oxygen vacancy near the a-ZrO2/a-SiO2 interface, 4.0 Å into the amorphous ZrO2 from interface 2, at a site bonded to 3 Zr by TASK (remark: one site in one model; the glass itself may hold the carrier; the same calculation in HSE06 missed its lab check) -> (0/-1) charge transition level above the VBM of amorphous ZrO2 4.32 eV
an O vacancy with added 2 H near the interface of amorphous ZrO2 on amorphous Al2O3, 0.1 Å into the amorphous Al2O3 from interface 1 by TASK (remark: one site in one model; one charge is only metastable; the glass itself may hold the carrier; the passivant doesn't stay bonded at the defect; includes a wider rearrangement of the stack; the same calculation in HSE06 missed its lab check) -> (+4/+3) charge transition level above the VBM of amorphous ZrO2 5.48 eV